We ran r²SCAN on Sr2Ga3Ge(111) in Fmmm (remark: on (111), C next to Ga and Sr, H to Ga) and found that its r2SCAN dissociative adsorption energy of CH4 (adjacent fragments) is 0.36 eV.

When the (110) surface of PdSe in P42/mmc is calculated with r²SCAN (remark: on (110), next to Pd), the r2SCAN dissociative adsorption energy of CH4 (adjacent fragments) is 1.29 eV.

When a (130)-oriented surface of CaAl2O4 (calcium monoaluminate) in Cmcm is calculated with r²SCAN (remark: on (130), C next to Al, H to O), the r2SCAN dissociative adsorption energy of CH4 (adjacent fragments) is 0.75 eV.

We ran r²SCAN on TiTa6V12WS38(0001) in P-3 (remark: on the Ti side of (0001), next to Ti) and found that its r2SCAN dissociative adsorption energy of CH4 (adjacent fragments) is 0.60 eV.

We ran r²SCAN on Hf2GaAs3(001) in P-4m2 (remark: on (001), C next to Hf, H to As) and found that its r2SCAN dissociative adsorption energy of CH4 (adjacent fragments) is 1.45 eV.

When SnIr2Te2Se(001) in P21 is calculated with r²SCAN (remark: on (001), C next to Ir, H to Ir and Sn), the r2SCAN dissociative adsorption energy of CH4 (adjacent fragments) is 0.11 eV.

We ran r²SCAN on Sr20Ge11(110) in Amm2 (remark: on (110), C next to Sr, H to Ge) and found that its r2SCAN dissociative adsorption energy of CH4 (adjacent fragments) is -0.17 eV.

We ran r²SCAN on HfAl4C4(0001) in P-3m1 (remark: on the second side of (0001), C next to Al, H to C) and found that its r2SCAN dissociative adsorption energy of CH4 (adjacent fragments) is 0.64 eV.

When the (100) surface of Sc4Co2GaGe in P4/mmm is calculated with r²SCAN (remark: on the Sc2CoGa side of (100), next to Co and Sc), the r2SCAN dissociative adsorption energy of CH4 (adjacent fragments) is -1.16 eV.

We ran r²SCAN on Ca5N3(100) in C2/m (remark: on (100), C next to Ca, H to N) and found that its r2SCAN dissociative adsorption energy of CH4 (adjacent fragments) is -1.15 eV.

We ran r²SCAN on the (001) surface of LaNiIrGa2 in P4/nmm (remark: on the La side of (001), C next to La, H to Ir) and found that its r2SCAN dissociative adsorption energy of CH4 (adjacent fragments) is -0.25 eV.

When La3OsIr2In3(10-10) in P-62m is calculated with r²SCAN (remark: on (10−10), nearest to Ir and La), the r2SCAN dissociative adsorption energy of CH4 (adjacent fragments) is -0.13 eV.

We ran r²SCAN on Zn2TaN3(010) in Cmc21 (remark: on (010), C next to Ta, H to N) and found that its r2SCAN dissociative adsorption energy of CH4 (adjacent fragments) is -1.92 eV.

We ran r²SCAN on the (131) surface of PrCoGe2 in Cmcm (remark: on (131), nearest to Co) and found that its r2SCAN dissociative adsorption energy of CH4 (adjacent fragments) is 0.00 eV.

We ran r²SCAN on Mo2Ru5Zn3(001) in Cmcm (remark: on (001), nearest to Ru) and found that its r2SCAN dissociative adsorption energy of CH4 (adjacent fragments) is 0.41 eV.

When Ba5P3(010) in Cmcm is calculated with r²SCAN (remark: on (010), C next to Ba, H to P), the r2SCAN dissociative adsorption energy of CH4 (adjacent fragments) is 0.03 eV.